DFT results

- YAlO3 in R32, +2% biaxial strain in the (0001) plane: r²SCAN E_strained − E_unstrained 9.785 meV atom⁻¹, average of the two in-plane principal stresses (tension taken as positive) 7.047 GPa
- IrPd₂Au₃ in C2/m, No. 12, -2.4% biaxial strain in the (100) plane, other dimensions held: PET-OMAD-S (machine-learned potential) E_strained − E_unstrained 27.56 meV atom⁻¹, average of the two in-plane principal stresses (tension taken as positive) -12.75 GPa
- Ca₃Hf₃Cd₂C₂ in P-4m2, No. 115, +3% biaxial strain in the (001) plane, other dimensions held: CHGNet 0.3.0 (machine-learned potential) E_strained − E_unstrained 19.62 meV atom⁻¹, average of the two in-plane principal stresses (tension taken as positive) 4.706 GPa
- WVO₄ in Cmmm, No. 65, +1% uniaxial strain along [010]: PET-OMat-S (machine-learned potential) (remark: doubtful: it relaxed to a cell whose proportions differ from the given one's by over 8%) E_strained − E_unstrained 1.017 meV atom⁻¹, axial stress under uniaxial loading (tensile positive) 2.816 GPa